* LiLa₂FeO₆ [R3̄], neutral vacant Fe site (Va_Fe), 40 atoms per supercell: PBEsol (remark: not the ground state) calculated energy gap between occupied and unoccupied states 0.000 eV
* Mg2SeTe [P4/mmm], Sb substituting for Se, 12.5% Sb: PBEsol calculated energy gap between occupied and unoccupied states 0.000 eV
* InGa₅As₄Sb₂ [P3m1], neutral As on the Ga site (As_Ga) (site 2 of 5), 36 atoms per supercell: HSE06 calculated energy gap between occupied and unoccupied states 0.000 eV, total spin magnetic moment of the cell 0.000 μ_B, maximum local spin moment 0.000 μ_B
* ordered Ge₀.₄₃₇₅Si₀.₅₆₂₅ [Cm], P on the Si site (P_Si) (site 7 of 9), with 3.7% phosphorus: optB88-vdW calculated energy gap between occupied and unoccupied states 0.000 eV
* Ag2HgSnTe4 [I-42m], In substituting for Hg, 1 in 4: HSE06 calculated energy gap between occupied and unoccupied states 0.000 eV
* Ga4P2AsSb [P2221], Sn substituting for As, 1 in 4: HSE06 calculated energy gap between occupied and unoccupied states 0.000 eV
* antiperovskite Sr₃SnO [Pm3̄m], S on the Sn site (S_Sn), on 1 of 8 sublattice sites: r²SCAN calculated energy gap between occupied and unoccupied states 0.000 eV
* In₃AsSSe₂ [Pmn2₁], Ge on the As site (Ge_As), on 1 of 4 sublattice sites: PBEsol+D3(BJ) calculated energy gap between occupied and unoccupied states 0.000 eV